Calculated properties

DD-PBE0 on HSE06 geometries run on diamond cubic Si (Fd-3m), Sn_Si–C_i, charge state +1, total spin 1/2, point group approx. Cs (remark: sensitive to the k-mesh) finished: total carbon spin population = 0.45 electrons, total silicon spin population = 0.55 electrons, total tin spin population = 0.00 electrons
DD-PBE0 on HSE06 geometries run on 4H-SiC (P6_3mc), Co_i, 4H, q = 0, S = 1/2, approx. Cs point group (remark: this charge is never the stable one) finished: total carbon spin population = 0.20 electrons, total cobalt spin population = 0.78 electrons, total silicon spin population = 0.02 electrons
PBEsol on HSE06 geometries run on α-quartz SiO2 (P3_221), C_Si–Cu_i, defect charge 0, electron spin 1/2, point symmetry ~C2 finished: total carbon spin population = 0.21 electrons, total copper spin population = 0.49 electrons, total oxygen spin population = 0.29 electrons, total silicon spin population = 0.01 electrons
HSE06 run on monoclinic HfO2 (P2_1/c), C_O–F_i, q = 0, S = 1/2, 3-fold coordinated O site with a mean Hf–O distance of 2.08 Å, approximate C1 symmetry (remark: a lower, rearranged state exists) finished: total carbon spin population = 0.68 electrons, total fluorine spin population = 0.03 electrons, total hafnium spin population = 0.07 electrons, total oxygen spin population = 0.22 electrons